Computed values

Calculations on hexagonal CaAg<sub>2</sub>In in P6<sub>3</sub>/mmc with r2SCAN yield a mean atoms-in-molecules (AIM) basin volume for Ca of 14.3 Å3, a mean atoms-in-molecules (AIM) basin volume for Ag of 25.1 Å3 and a mean atoms-in-molecules (AIM) basin volume for In of 26.4 Å3.
With r2SCAN, we obtain for tetragonal Zr<sub>2</sub>RhZn in P4/mmm a mean atoms-in-molecules (AIM) basin volume for Zr of 15.0 Å3, a mean atoms-in-molecules (AIM) basin volume for Rh of 22.7 Å3 and a mean atoms-in-molecules (AIM) basin volume for Zn of 19.4 Å3.
Calculations on rhombohedral YHBrCl in R3m with r2SCAN+rVV10 yield a mean atoms-in-molecules (AIM) basin volume for Y of 13.6 Å3, a mean atoms-in-molecules (AIM) basin volume for H of 7.4 Å3, a mean atoms-in-molecules (AIM) basin volume for Br of 33.0 Å3 and a mean atoms-in-molecules (AIM) basin volume for Cl of 29.2 Å3.
Calculations on orthorhombic VRuP in Pnma with r2SCAN yield a mean atoms-in-molecules (AIM) basin volume for V of 10.0 Å3, a mean atoms-in-molecules (AIM) basin volume for Ru of 15.3 Å3 and a mean atoms-in-molecules (AIM) basin volume for P of 14.4 Å3.
With r2SCAN, we obtain for La8RuCu2 in C2/m a mean atoms-in-molecules (AIM) basin volume for La of 29.5 Å3, a mean atoms-in-molecules (AIM) basin volume for Ru of 32.2 Å3 and a mean atoms-in-molecules (AIM) basin volume for Cu of 29.4 Å3.
Calculations on orthorhombic VCr<sub>2</sub> in Cmcm with r2SCAN yield a mean atoms-in-molecules (AIM) basin volume for V of 11.6 Å3 and a mean atoms-in-molecules (AIM) basin volume for Cr of 13.4 Å3.
With r2SCAN, we obtain for spinel Y<sub>2</sub>MgS<sub>4</sub> a mean atoms-in-molecules (AIM) basin volume for Y of 14.3 Å3, a mean atoms-in-molecules (AIM) basin volume for Mg of 6.9 Å3 and a mean atoms-in-molecules (AIM) basin volume for S of 34.4 Å3.
Calculations on trigonal K<sub>3</sub>CaNi<sub>2</sub>F<sub>9</sub> in P-3m1 with r2SCAN+U yield a mean atoms-in-molecules (AIM) basin volume for K of 18.6 Å3, a mean atoms-in-molecules (AIM) basin volume for Ca of 10.9 Å3, a mean atoms-in-molecules (AIM) basin volume for Ni of 8.6 Å3 and a mean atoms-in-molecules (AIM) basin volume for F of 14.3 Å3.
With r2SCAN, we obtain for monoclinic CrV<sub>2</sub>Te<sub>4</sub> in Cm a mean atoms-in-molecules (AIM) basin volume for Cr of 12.6 Å3, a mean atoms-in-molecules (AIM) basin volume for V of 12.5 Å3 and a mean atoms-in-molecules (AIM) basin volume for Te of 34.0 Å3.
Calculations on SrFe3Cl12 in R3c with r2SCAN+U+rVV10 yield a mean atoms-in-molecules (AIM) basin volume for Sr of 17.9 Å3, a mean atoms-in-molecules (AIM) basin volume for Fe of 11.1 Å3 and a mean atoms-in-molecules (AIM) basin volume for Cl of 32.4 Å3.
Calculations on triclinic C<sub>10</sub>H<sub>14</sub>B<sub>2</sub>Cl<sub>4</sub>MnN<sub>2</sub>O<sub>4</sub> in P-1 with r2SCAN+rVV10 yield a mean atoms-in-molecules (AIM) basin volume for N of 12.6 Å3, a mean atoms-in-molecules (AIM) basin volume for H of 3.8 Å3, a mean atoms-in-molecules (AIM) basin volume for Mn of 11.3 Å3, a mean atoms-in-molecules (AIM) basin volume for B of 2.0 Å3, a mean atoms-in-molecules (AIM) basin volume for C of 10.7 Å3 and a mean atoms-in-molecules (AIM) basin volume for O of 18.0 Å3.
Calculations on Cu3Ta14S24 in P1 with r2SCAN yield a mean atoms-in-molecules (AIM) basin volume for Cu of 13.5 Å3, a mean atoms-in-molecules (AIM) basin volume for Ta of 13.3 Å3 and a mean atoms-in-molecules (AIM) basin volume for S of 21.3 Å3.
Calculations on hexagonal Ta<sub>2</sub>CrB<sub>6</sub> in P6/mmm with r2SCAN yield a mean atoms-in-molecules (AIM) basin volume for Ta of 11.2 Å3, a mean atoms-in-molecules (AIM) basin volume for Cr of 8.6 Å3 and a mean atoms-in-molecules (AIM) basin volume for B of 8.0 Å3.
Calculations on orthorhombic Bi<sub>2</sub>NiTeO<sub>8</sub> in Cmmm with r2SCAN+U yield a mean atoms-in-molecules (AIM) basin volume for Bi of 14.9 Å3, a mean atoms-in-molecules (AIM) basin volume for Ni of 10.3 Å3, a mean atoms-in-molecules (AIM) basin volume for Te of 9.0 Å3 and a mean atoms-in-molecules (AIM) basin volume for O of 13.7 Å3.
Calculations on orthorhombic Sr<sub>2</sub>SnS<sub>3</sub>F<sub>2</sub> in Pnma with r2SCAN yield a mean atoms-in-molecules (AIM) basin volume for Sr of 17.4 Å3, a mean atoms-in-molecules (AIM) basin volume for Sn of 17.0 Å3, a mean atoms-in-molecules (AIM) basin volume for S of 29.6 Å3 and a mean atoms-in-molecules (AIM) basin volume for F of 14.0 Å3.
With r2SCAN, we obtain for tetragonal Zr<sub>3</sub>NbPd<sub>12</sub> in P4/mmm a mean atoms-in-molecules (AIM) basin volume for Zr of 12.4 Å3, a mean atoms-in-molecules (AIM) basin volume for Nb of 13.5 Å3 and a mean atoms-in-molecules (AIM) basin volume for Pd of 16.9 Å3.
Calculations on BaGeP2 in C2/c with r2SCAN+rVV10 yield a mean atoms-in-molecules (AIM) basin volume for Ba of 27.2 Å3, a mean atoms-in-molecules (AIM) basin volume for Ge of 16.2 Å3 and a mean atoms-in-molecules (AIM) basin volume for P of 29.7 Å3.
Calculations on orthorhombic Hf<sub>3</sub>NbRu<sub>4</sub> in Pmmm with r2SCAN yield a mean atoms-in-molecules (AIM) basin volume for Hf of 12.7 Å3, a mean atoms-in-molecules (AIM) basin volume for Nb of 13.8 Å3 and a mean atoms-in-molecules (AIM) basin volume for Ru of 20.1 Å3.
Calculations on tetragonal HgCdTe<sub>2</sub> in I-42d with r2SCAN+rVV10 yield a mean atoms-in-molecules (AIM) basin volume for Hg of 29.9 Å3, a mean atoms-in-molecules (AIM) basin volume for Cd of 24.7 Å3 and a mean atoms-in-molecules (AIM) basin volume for Te of 42.0 Å3.
With r2SCAN, we obtain for rhombohedral PdTi<sub>3</sub>Se<sub>6</sub> in R-3 a mean atoms-in-molecules (AIM) basin volume for Pd of 17.1 Å3, a mean atoms-in-molecules (AIM) basin volume for Ti of 9.7 Å3 and a mean atoms-in-molecules (AIM) basin volume for Se of 26.8 Å3.
Calculations on tetragonal K<sub>4</sub>Ge<sub>9</sub>O<sub>20</sub> in I4<sub>1</sub>/a with r2SCAN yield a mean atoms-in-molecules (AIM) basin volume for K of 20.3 Å3, a mean atoms-in-molecules (AIM) basin volume for Ge of 7.1 Å3 and a mean atoms-in-molecules (AIM) basin volume for O of 16.0 Å3.
With r2SCAN, we obtain for monoclinic Mg<sub>5</sub>Al<sub>7</sub>O<sub>16</sub> in P2/m a mean atoms-in-molecules (AIM) basin volume for Mg of 4.9 Å3, a mean atoms-in-molecules (AIM) basin volume for Al of 3.2 Å3 and a mean atoms-in-molecules (AIM) basin volume for O of 13.9 Å3.
Calculations on monoclinic Y<sub>4</sub>Si<sub>7</sub> in C2/m with r2SCAN yield a mean atoms-in-molecules (AIM) basin volume for Y of 16.1 Å3 and a mean atoms-in-molecules (AIM) basin volume for Si of 22.4 Å3.
Calculations on hexagonal YCo<sub>6</sub>Si<sub>4</sub> in P-6m2 with r2SCAN yield a mean atoms-in-molecules (AIM) basin volume for Y of 13.4 Å3, a mean atoms-in-molecules (AIM) basin volume for Co of 12.0 Å3 and a mean atoms-in-molecules (AIM) basin volume for Si of 11.9 Å3.
Calculations on rhombohedral Co<sub>3</sub>Al<sub>4</sub> in R-3m with r2SCAN yield a mean atoms-in-molecules (AIM) basin volume for Co of 20.9 Å3 and a mean atoms-in-molecules (AIM) basin volume for Al of 6.5 Å3.
Calculations on BaRh2In2 in I4/mmm with r2SCAN yield a mean atoms-in-molecules (AIM) basin volume for Ba of 26.6 Å3, a mean atoms-in-molecules (AIM) basin volume for Rh of 23.8 Å3 and a mean atoms-in-molecules (AIM) basin volume for In of 23.0 Å3.
With r2SCAN, we obtain for Y4Mg5Ag in C2/m a mean atoms-in-molecules (AIM) basin volume for Y of 22.1 Å3, a mean atoms-in-molecules (AIM) basin volume for Mg of 26.3 Å3 and a mean atoms-in-molecules (AIM) basin volume for Ag of 38.3 Å3.
Calculations on orthorhombic NaHgAsO<sub>4</sub> in Cmcm with r2SCAN yield a mean atoms-in-molecules (AIM) basin volume for Na of 8.1 Å3, a mean atoms-in-molecules (AIM) basin volume for Hg of 20.1 Å3, a mean atoms-in-molecules (AIM) basin volume for As of 7.7 Å3 and a mean atoms-in-molecules (AIM) basin volume for O of 15.2 Å3.
Calculations on Bi14WO24 in I4/m with r2SCAN yield a mean atoms-in-molecules (AIM) basin volume for Bi of 19.4 Å3, a mean atoms-in-molecules (AIM) basin volume for W of 16.6 Å3 and a mean atoms-in-molecules (AIM) basin volume for O of 14.6 Å3.
Calculations on W3O6(P2O7) in P21/m with r2SCAN+U yield a mean atoms-in-molecules (AIM) basin volume for W of 9.4 Å3, a mean atoms-in-molecules (AIM) basin volume for P of 2.8 Å3 and a mean atoms-in-molecules (AIM) basin volume for O of 15.6 Å3.
Calculations on orthorhombic Ag<sub>2</sub>SbS<sub>3</sub> in Imm2 with r2SCAN+rVV10 yield a mean atoms-in-molecules (AIM) basin volume for Ag of 20.9 Å3, a mean atoms-in-molecules (AIM) basin volume for Sb of 21.0 Å3 and a mean atoms-in-molecules (AIM) basin volume for S of 24.8 Å3.
Calculations on orthorhombic Ca<sub>5</sub>Mg in Cmmm with r2SCAN yield a mean atoms-in-molecules (AIM) basin volume for Ca of 32.8 Å3 and a mean atoms-in-molecules (AIM) basin volume for Mg of 69.2 Å3.